{"formula": "Ta2Co2Al", "sg": "P4/mbm", "xc": "SevenNet-0 (machine-learned potential)", "formation energy [eV/atom]": -0.3}
{"formula": "Mg4Sc5Au", "sg": "P4/mmm", "case": "V_Au^×, 40-atom cell, from the pure elements", "xc": "optB88-vdW", "remark": "doubtful: it includes the strain energy of another functional's geometry", "formation energy [eV]": 2.7}
{"formula": "(100)-oriented Rh8Pd surface", "sg": "I4/mmm", "case": "8.0 Å film", "xc": "DFT-r2SCAN", "surface energy [J/m2]": 2.6}
{"formula": "(100)-oriented BaCuSe2 surface", "sg": "P4/nmm", "case": "9.1 Å film", "xc": "HSE12s", "remark": "doubtful: it includes the strain energy of another functional's geometry", "surface energy [J/m2]": 0.5}
{"formula": "ordered Mg0.4Zn0.6S0.2Se0.8", "sg": "Cm", "xc": "DFT-PBEsol", "theoretical smallest direct gap [eV]": 1.768}
{"formula": "CoAgCu2", "sg": "R3m", "case": "(11-20) surface, 6.5 Å film", "xc": "DFT-PBEsol", "surface energy [J/m2]": 1.6}
{"formula": "Co3Ni4Al7", "sg": "Pm", "case": "neutral Co-on-Ni antisite (site 1 of 4), 28-atom cell, from the pure elements", "xc": "DFT-PBEsol", "formation energy [eV]": 0.2}
{"formula": "Fe3Al2Si3", "sg": "P-1", "case": "Sb_Si (6-fold site), 1 in 12", "xc": "DFT-PBEsol", "theoretical gap between filled and empty levels [eV]": 0.000}
{"formula": "Y2ZnAl", "sg": "Amm2", "case": "Sn_Zn, 1 in 6", "xc": "DFT (LDA)", "density of states within about 0.4 eV of the Fermi level [states/eV per atom]": 1.016}
{"formula": "(100)-oriented V8N surface", "sg": "P4_2/mnm", "case": "8.6 Å film", "xc": "DFT-PBEsol", "surface energy [J/m2]": 3.0}
{"formula": "(001)-oriented Ti5O2 surface", "sg": "C2/c", "case": "13.4 Å film", "xc": "DFT-r2SCAN", "work function [eV]": 3.0}
{"formula": "AlSiS3", "sg": "P-31m", "xc": "DFT-r2SCAN", "elastic constant C33 [GPa]": 107.5, "elastic constant C44 [GPa]": 40.04, "Poisson's ratio (Hill average)": 0.233, "longitudinal speed of sound in a polycrystal [km/s]": 7.316, "transverse speed of sound in a polycrystal [km/s]": 4.316, "elastic Debye temperature [K]": 531.0}
{"formula": "NiAs-type SnCu", "case": "Pd_Sn, 1 in 16", "xc": "DFT-PBEsol", "substitution energy [eV]": 0.6}
{"formula": "Ga5AlP2As4", "sg": "Pmm2", "case": "V_P^× (site 1 of 2), 24-atom cell", "xc": "DFT-HSE06", "theoretical widest gap near the Fermi level [eV]": 0.447, "theoretical gap between filled and empty levels [eV]": 0.000}
{"formula": "Sc5SbSe5", "case": "(100) film, about 12 Å thick (on the ordered crystal's own axes), with Bi for the outermost Sc", "xc": "vdW-DF2", "electron affinity [eV]": 4.1}
{"formula": "Nb3Al8", "sg": "C2/m", "xc": "PET-OMAD-S (machine-learned potential)", "volume [Å³/atom]": 16}
{"formula": "trigonal BaSi2", "sg": "P-3m1", "case": "Ca substituting for Ba, 16.7% Ca", "xc": "DFT-PBEsol", "density of states within about 0.4 eV of the Fermi level [states/eV per atom]": 0.321}
{"formula": "KLiZnO2", "sg": "C2/m", "xc": "HISS", "theoretical smallest direct gap [eV]": 4.776}
{"formula": "Mg2Pb3S3Se2", "sg": "Cm", "xc": "DFT-HSE06", "theoretical widest gap near the Fermi level [eV]": 1.029, "theoretical gap between filled and empty levels [eV]": 1.029}
{"formula": "Hf2SSe3", "sg": "P21/m", "case": "sheet, 2 layers", "xc": "rVV10", "hole mass (harmonic mean over directions) [m_e]": 0.196}
{"formula": "Nb2AlC MAX phase", "sg": "P63/mmc", "case": "W substituting for Al, 1 in 8", "xc": "DFT-PBEsol", "remark": "doubtful", "substitution energy [eV]": 2.2}
{"formula": "(101)-oriented YSc4Pd5 surface", "sg": "P4/mmm", "case": "9.8 Å film", "xc": "DFT-PBEsol", "theoretical band gap [eV]": 0.0}
{"formula": "(110)-oriented chalcopyrite copper gallium diselenide surface", "case": "7.9 Å film", "xc": "rSCAN", "ionization potential [eV]": 5.4}
{"formula": "ordered Ni2Ge0.5Si0.5", "sg": "P4mm", "case": "V_Ni^× (5-fold site), 24-atom cell", "xc": "DFT (LDA)", "density of states within about 0.4 eV of the Fermi level [states/eV per atom]": 0.323}